Calculated properties

formula  theory  result  measured
fluorite titanium dioxide  r2SCAN  density 4.789 g cm⁻³; nearest-neighbor distance averaged over all atoms 2.080 Å; a-axis length 4.803 Å; closest interatomic contact involving titanium 2.080 Å  TiO2 (phase not stated): density 4.25 g/cm³ (theoretical density)
rock-salt barium sulfide  PBEsol  density 4.409 g cm⁻³; nearest-neighbor distance averaged over all atoms 3.171 Å; a-axis length 6.343 Å; mean distance d_avg of the 6 nearest atoms from the Ba site 3.171 Å  density 4.3 g/cm³ (cubic, 293 K), a = 6.363 Å (cubic)